First-principles data

According to DFT (r2SCAN), EuH2 (P63/mmc) has a Eu–H nearest-neighbor distance of 2.30 Å.
According to r2SCAN+rVV10, Tl2Dy2NpS6 (C2/m) has a Np–S nearest-neighbor distance of 2.70 Å, a Dy–S nearest-neighbor distance of 2.73 Å and a Tl–S nearest-neighbor distance of 3.21 Å.
At the DFT (r2SCAN) level, Ca2Cu3Ga2 (C2/m) shows a Cu–Ga nearest-neighbor distance of 2.44 Å and a Ca–Ga nearest-neighbor distance of 3.05 Å.
At the DFT (r2SCAN) level, LaYNi4In2 (Pmm2) shows a nearest-neighbour spacing d(Ni–Ni) of 2.49 Å, a Ni–In nearest-neighbor distance of 2.59 Å, a La–Ni nearest-neighbor distance of 2.66 Å and an Y–Ni nearest-neighbor distance of 2.69 Å.
According to DFT (r2SCAN), Hf2AgZn (P4mm) has an Ag–Zn nearest-neighbor distance of 2.69 Å, a Hf–Zn nearest-neighbor distance of 2.95 Å and a Hf–Ag nearest-neighbor distance of 3.03 Å.
According to DFT (r2SCAN), CoRhSn4 (C2/c) has a Co–Sn nearest-neighbor distance of 2.53 Å and a Rh–Sn nearest-neighbor distance of 2.64 Å.
According to DFT (r2SCAN), Fe2Pt9Ga (P4/mmm) has a Fe–Pt nearest-neighbor distance of 2.74 Å, a nearest-neighbour spacing d(Pt–Pt) of 2.74 Å and a Pt–Ga nearest-neighbor distance of 2.75 Å.
According to DFT (r2SCAN), Sc4CoCu2Zn (R-3m) has a Sc–Co nearest-neighbor distance of 2.71 Å, a Sc–Cu nearest-neighbor distance of 2.74 Å and a Sc–Zn nearest-neighbor distance of 2.84 Å.